## B$_{2}$PAs (space group I$\bar{4}$2d, no. 122), (110) facet, 9.8 Å film
PBEsol+D3(BJ) results
remark: doubtful: it includes the strain energy of another functional's geometry
surface formation energy: 2.4 J/m²

## Nb2Pd (space group I4/mcm), (100) surface, 9.5 Å film
PBEsol results
surface formation energy: 2.1 J/m²